Calculated properties

At the r2SCAN+rVV10 level, the added Al atom (originally bonded to 5 F) carrying 1 C2H5 (the surface has 1 F fewer) on α-AlF3 (01-12) surface with one additional AlF3 unit on it (lateral cell area of 1.92 nm²) shows a Bader charge of the Al atom of 2.55 e, a total Bader charge of the ligands of -0.72 e, an outward shift of the Al atom of 0.07 angstrom, a shortest aluminum–surface bond length of 1.85 angstrom and a number of bonds anchoring the aluminum atom to the surface that remain of 4.

According to r2SCAN+rVV10, a top Al atom (originally bonded to 3 F and 3 O) carrying 1 Cl (the surface has 1 F fewer) on fluorine-passivated α-Al2O3(0001) with 10.2 fluorine atoms per nm² (reconstructed surface, 1.37 nm² cell) (remark: the starting site has a lower form; the surface has many rebuilt forms, and lower ones may exist) has a Bader charge of the Al atom of 2.60 e, an outward shift of the Al atom of -0.10 angstrom, a shortest aluminum–surface bond length of 1.73 angstrom and a number of bonds anchoring the aluminum atom to the surface that remain of 5.

At the r2SCAN+rVV10 level, a neutral Al atom on Ga's site in clean GaN(10-10), strained by +3.0% in its plane (1.40 nm² cell) shows a Bader charge of the Al atom (in the top atomic layer) of 2.42 e, a Bader charge of the Al atom (in the second atomic layer) of 2.50 e, a Bader charge of the Al atom (in the third atomic layer) of 2.48 e, a Bader charge of the Al atom (in the fourth atomic layer) of 2.49 e and a Bader charge of the Al atom (in the sixth atomic layer) of 2.49 e.

According to r²SCAN, an interstitial Al atom in rocksalt MgO has a Q_Bader(Al), q = +3 of 2.50 e, a Q_Bader(Al), q = +2 of 1.80 e and a Q_Bader(Al), q = +1 of 1.21 e.